First-principles data

When an O vacancy near the o-HfO₂(100)/a-SiO₂ interface (3.0 Å inside o-HfO₂ from interface #1, site with 4 Hf neighbours) is calculated with hybrid DFT (HSE06) (remark: one site in one model), the net spin moment (charge state +1) is 1 μB, the shortest distance across the vacancy, Hf-Hf (charge state +1) is 3.54 Å and the largest Hirshfeld spin of one atom, on Hf (charge state +1) is 0.27 μB.